Computed values

| Compound | Symmetry | System | Functional | Result |
|---|---|---|---|---|
| Ti2V | I4/mmm | gap: HSE06, wavelength: 365, period: 100, width: 30, height: 150 | Meep, on PBEsol | wire-grid extinction ratio (ER) at λ = 365 nm 40.5 dB; transmittance of the wire-grid polariser at a wavelength of 365 nm 65 % |
| PrTl2 | No. 65 | gap: HSE06 | r²SCAN, with independent particles | thickness needed to block 193 nm light to OD 3 65 nm; film refractive index at 193 nm 0.79; imaginary refractive index k of the film at 193 nm 1.78 |
| ZnCrO4 | Cmcm | - | a fit to the RPA's screening (on r²SCAN's bands) | inverse screening radius 1.39 Å⁻¹ |
| BeTe4Zn3 | No. 215 | - | HSE06, with r²SCAN's spin-orbit correction | theoretical energy gap of the photodiode's absorbing layer 2.50 eV |
| Be2Se3Zn | No. 36 | - | G₀W₀@r²SCAN | theoretical Eg (G0W0, target gap for shifting the spectrum) 4.59 eV; theoretical G₀W₀ quasiparticle band gap 4.59 eV |
| Ba3Sn2 | P4/mbm | (001) surface | r²SCAN+rVV10 | surface formation energy 0.66 J/m^2 |
| Al2BeN4Si | No. 121 | - | DFT-HSE06 | BTE-calculated a-axis lattice thermal conductivity κL at T = 300 K at the HSE06 level 107.64 W m-1 K-1; HSE06 phonon thermal conductivity in the b direction at 300 K from Boltzmann transport theory 107.64 W m-1 K-1; lattice thermal conductivity along the c axis at 300 K (BTE, HSE06) 126.63 W m-1 K-1; κ-weighted median phonon MFP (HSE06, BTE, 300 K) 135.8 nm; average isotopically pure lattice thermal conductivity at 300 K (BTE, HSE06) 115.16 W m-1 K-1; HSE06-BTE ratio of four-phonon to total scattering for heat-conducting modes at T = 300 K 2.4 % |
| gadolinium ditelluride | No. 71 | - | time-dependent r²SCAN | main peak position of the TDDFT energy-loss function 16.2 eV |